Computed values

crystal & space group & system & method & remark & result \\
\hline
Ta$_{2}$Mo$_{3}$Fe & R$\bar{3}$m & - & PBEsol+DMFT & - & maximum dynamically screened moment of a d shell in the paramagnetic state 1.055 Bohr magnetons; largest instantaneous d-electron local moment 2.042 Bohr magnetons; quasiparticle mass enhancement 1.510 \\
Cs2Ag2TiS4 & P42/mcm & Nb substituting for Ti, 1 in 4 & PBEsol+DMFT & - & maximum dynamically screened moment of a d shell in the paramagnetic state 0.875 Bohr magnetons; largest instantaneous d-electron local moment 1.751 Bohr magnetons \\
orthorhombic CuGeO3 & Pmma & B substituting for Ge, 1 in 8 & PBEsol+DMFT & not the ground state & maximum dynamically screened moment of a d shell in the paramagnetic state 0.780 Bohr magnetons; largest instantaneous d-electron local moment 0.927 Bohr magnetons \\
CuMoO$_{4}$-III & P$\bar{1}$ & - & PBEsol+DMFT & not the ground state & maximum dynamically screened moment of a d shell in the paramagnetic state 0.904 Bohr magnetons; largest instantaneous d-electron local moment 0.973 Bohr magnetons \\
NiCu & P63/mmc & - & PBEsol+DMFT & - & maximum dynamically screened moment of a d shell in the paramagnetic state 0.250 Bohr magnetons; largest instantaneous d-electron local moment 1.001 Bohr magnetons \\
CaRuCoAs$_{2}$ & I$\bar{4}$m2 & - & PBEsol+DMFT & - & maximum dynamically screened moment of a d shell in the paramagnetic state 0.142 Bohr magnetons; largest instantaneous d-electron local moment 1.445 Bohr magnetons; quasiparticle mass enhancement 1.182 \\
Sc$_{3}$Ti$_{3}$FeBi$_{2}$ & P$\bar{6}$2m & - & PBEsol+DMFT & - & maximum dynamically screened moment of a d shell in the paramagnetic state 0.504 Bohr magnetons; largest instantaneous d-electron local moment 1.854 Bohr magnetons; quasiparticle mass enhancement 1.232 \\
benitoite-type BaSi$_{4}$O$_{9}$ & - & Cu$_{\mathrm{Si}}$ (6-fold site), substitution level 1/8 & PBEsol+DMFT & - & maximum dynamically screened moment of a d shell in the paramagnetic state 0.613 Bohr magnetons; largest instantaneous d-electron local moment 1.067 Bohr magnetons \\
CaNi$_{2}$O$_{5}$ & Pmmn & Cu$_{\mathrm{Ni}}$, substitution level 1/8 & PBEsol+DMFT & - & maximum dynamically screened moment of a d shell in the paramagnetic state 1.020 Bohr magnetons; largest instantaneous d-electron local moment 1.457 Bohr magnetons \\
CuAg$_{2}$Ni$_{3}$O$_{6}$ & C2/m & - & PBEsol+DMFT & - & maximum dynamically screened moment of a d shell in the paramagnetic state 1.315 Bohr magnetons; largest instantaneous d-electron local moment 1.627 Bohr magnetons; quasiparticle mass enhancement 3.563 \\
WFeIr$_{2}$ & I4/mmm & - & PBEsol+DMFT & - & maximum dynamically screened moment of a d shell in the paramagnetic state 1.445 Bohr magnetons; largest instantaneous d-electron local moment 2.190 Bohr magnetons; quasiparticle mass enhancement 2.639 \\
RhIn$_{6}$ & P4/mmm & - & PBEsol+DMFT & - & maximum dynamically screened moment of a d shell in the paramagnetic state 0.042 Bohr magnetons; largest instantaneous d-electron local moment 1.122 Bohr magnetons \\
MgCr$_{2}$Te$_{4}$ & I4$_{1}$/amd & Co$_{\mathrm{Cr}}$, substitution level 1/8 & PBEsol+DMFT & - & maximum dynamically screened moment of a d shell in the paramagnetic state 3.370 Bohr magnetons; largest instantaneous d-electron local moment 3.568 Bohr magnetons \\
VSnS$_{2}$Se$_{2}$ & P$\bar{3}$m1 & Cr$_{\mathrm{V}}$, substitution level 1/4 & PBEsol+DMFT & - & maximum dynamically screened moment of a d shell in the paramagnetic state 3.046 Bohr magnetons; largest instantaneous d-electron local moment 3.312 Bohr magnetons \\
FeGa$_{2}$Al$_{6}$ & P$\bar{6}$2m & - & PBEsol+DMFT & - & maximum dynamically screened moment of a d shell in the paramagnetic state 0.350 Bohr magnetons; largest instantaneous d-electron local moment 1.631 Bohr magnetons; quasiparticle mass enhancement 1.408 \\
FeCo$_{3}$PtNi$_{3}$ & R$\bar{3}$m & - & PBEsol+DMFT & - & maximum dynamically screened moment of a d shell in the paramagnetic state 2.627 Bohr magnetons; largest instantaneous d-electron local moment 2.820 Bohr magnetons \\
FeNb$_{2}$S$_{6}$ & C2/m & - & PBEsol+DMFT & - & maximum dynamically screened moment of a d shell in the paramagnetic state 2.137 Bohr magnetons; largest instantaneous d-electron local moment 2.425 Bohr magnetons \\
TiP$_{2}$S$_{6}$ & R3 & - & PBEsol+DMFT & - & maximum dynamically screened moment of a d shell in the paramagnetic state 0.000 Bohr magnetons; largest instantaneous d-electron local moment 1.439 Bohr magnetons \\
Co$_{3}$GaAl$_{2}$ & P4/mmm & Pb$_{\mathrm{Ga}}$, substitution level 1/4 & PBEsol+DMFT & - & maximum dynamically screened moment of a d shell in the paramagnetic state 0.264 Bohr magnetons; largest instantaneous d-electron local moment 1.354 Bohr magnetons \\
Ni3Sn-type Ni$_{3}$In(0001) slab & - & t$_{film}$ = 8.3 Å & PBEsol+DMFT & - & maximum dynamically screened moment of a d shell in the paramagnetic state 0.318 Bohr magnetons; largest instantaneous d-electron local moment 1.012 Bohr magnetons; quasiparticle mass enhancement 2.179 \\
triclinic BiNbO$_{4}$ & - & Cu$_{\mathrm{Bi}}$ (7-fold site), substitution level 1/4 & PBEsol+DMFT & - & maximum dynamically screened moment of a d shell in the paramagnetic state 0.022 Bohr magnetons; largest instantaneous d-electron local moment 0.818 Bohr magnetons \\
H2MnP2O7 & C2/c & Au substituting for Mn, 1 in 4 & PBEsol+DMFT & - & maximum dynamically screened moment of a d shell in the paramagnetic state 4.855 Bohr magnetons; largest instantaneous d-electron local moment 4.869 Bohr magnetons \\
LiMnO$_{2}$ & Fddd & Ag$_{\mathrm{Li}}$, substitution level 1/8 & PBEsol+DMFT & - & maximum dynamically screened moment of a d shell in the paramagnetic state 3.903 Bohr magnetons; largest instantaneous d-electron local moment 3.989 Bohr magnetons \\
LaCoPO(100) slab & P4/nmm & t$_{film}$ = 7.8 Å & PBEsol+DMFT & - & maximum dynamically screened moment of a d shell in the paramagnetic state 0.191 Bohr magnetons; largest instantaneous d-electron local moment 1.393 Bohr magnetons; quasiparticle mass enhancement 1.280 \\
HfIrCoIn & F$\bar{4}$3m & - & PBEsol+DMFT & - & maximum dynamically screened moment of a d shell in the paramagnetic state 0.787 Bohr magnetons; largest instantaneous d-electron local moment 1.543 Bohr magnetons \\
Ir$_{2}$Pt & - & (010) thin film, thickness ~12 Å, Co replacing the outermost Ir atoms & PBEsol+DMFT & - & maximum dynamically screened moment of a d shell in the paramagnetic state 1.305 Bohr magnetons; largest instantaneous d-electron local moment 1.804 Bohr magnetons; quasiparticle mass enhancement 2.129 \\
Hf$_{3}$Ti$_{3}$VN$_{7}$ & R3m & Mo$_{\mathrm{Hf}}$ (site 1 of 3), 11.1% Mo substitution & PBEsol+DMFT & - & maximum dynamically screened moment of a d shell in the paramagnetic state 0.762 Bohr magnetons; largest instantaneous d-electron local moment 1.921 Bohr magnetons \\
MnGa$_{12}$ & Im$\bar{3}$ & - & PBEsol+DMFT & - & maximum dynamically screened moment of a d shell in the paramagnetic state 0.846 Bohr magnetons; largest instantaneous d-electron local moment 2.236 Bohr magnetons; quasiparticle mass enhancement 1.394 \\
CaNi$_{4}$Sb$_{2}$ & I4/mcm & - & PBEsol+DMFT & - & maximum dynamically screened moment of a d shell in the paramagnetic state 0.077 Bohr magnetons; largest instantaneous d-electron local moment 0.940 Bohr magnetons; quasiparticle mass enhancement 1.353 \\
K$_{2}$NbCl$_{6}$(10$\bar{1}$0) slab & P$\bar{3}$m1 & t$_{film}$ = 11.9 Å & PBEsol+DMFT & - & maximum dynamically screened moment of a d shell in the paramagnetic state 0.919 Bohr magnetons; largest instantaneous d-electron local moment 1.593 Bohr magnetons \\
TiC & P6$_{3}$/mmc & - & PBEsol+DMFT & - & maximum dynamically screened moment of a d shell in the paramagnetic state 0.000 Bohr magnetons; largest instantaneous d-electron local moment 1.466 Bohr magnetons; quasiparticle mass enhancement 1.057 \\
Ni$_{2}$CuTeS$_{5}$ & Cm & - & PBEsol+DMFT & - & maximum dynamically screened moment of a d shell in the paramagnetic state 0.074 Bohr magnetons; largest instantaneous d-electron local moment 1.089 Bohr magnetons; quasiparticle mass enhancement 1.082 \\